DFT results

Within GGA-PBEsol, an Ir substitutional on Sn (Ir(Sn)) in Sr2SnO4 (strontium tin oxide) (P42/ncm) (substitution level 1/4) is found to have a ΔE_sub of 3.5 eV.
Within GGA-PBEsol, Si substituting for As (site 1 of 5) in In7AlAs5Sb3 (Pm) (1 in 10) (remark: doubtful: it includes the strain energy of another functional's geometry) is found to have a ΔE_sub of 1.3 eV.
Within HISS, a B substitutional on Ge (B(Ge)) (site 2 of 2) in Ge2Si3C3 (Pm) (substitution level 1/8) is found to have a density of states within about 0.4 eV of the Fermi energy of 0.058 states/eV per atom.
A neutral Mg interstitial in Mg2Cd3HgTe6 (P-4m2) (24-atom cell) was studied in M05-2X, where its calculated largest spacing between adjacent energy levels near the Fermi level equals 2.201 eV and its calculated HOMO-LUMO energy gap ΔE_HL equals 2.201 eV.
Within SevenNet-l3i5 (machine-learned potential), an Ir substitutional on Pt (Ir(Pt)) in Co-Pt-Ni compound CoPtNi2 (P4mm) (substitution level 1/8) is found to have a ΔE_sub of 0.2 eV.
Within GGA-PBEsol, a neutral O interstitial in HfRh6Ga (P4/mmm) (32-atom cell) is found to have a density of states within about 0.4 eV of the Fermi energy of 0.789 states/eV per atom.
Al2S3 (aluminum sulfide) (Cmc21) was studied in LMBJ, where its hole conductivity effective mass (directional harmonic mean) equals 1.216 m_0.
A neutral In interstitial in InYAl2N4 (P3m1) (under +3% of biaxial strain in the (0001) plane (on the ordered crystal's own axes), 32-atom cell) was studied in r²SCANh, where its calculated largest spacing between adjacent energy levels near the Fermi level equals 0.449 eV and its calculated HOMO-LUMO energy gap ΔE_HL equals 0.000 eV.
Within LDA, ordered Rb0.5K0.5CO (Cmcm) (remark: doubtful: it includes the strain energy of another functional's geometry) is found to have a formation energy from the elements of -1.0 eV atom⁻¹.
AlGaSb2O8 (P2) was studied in HSE06, where its calculated band gap equals 3.6 eV.
Within HISS, a vanadium substitutional on W (next to 5 S and 1 Te) in a sheet of ordered WS1.5Te0.5 (substitution level 1/12) (remark: doubtful) is found to have an ionisation energy of 6.2 eV.
Te substituting for S (site 2 of 3) in Ta2PdS6 (C2/m) (1 in 18) was studied in r²SCAN+D3(BJ), where its density of states within about 0.4 eV of the Fermi energy equals 0.103 states/eV per atom.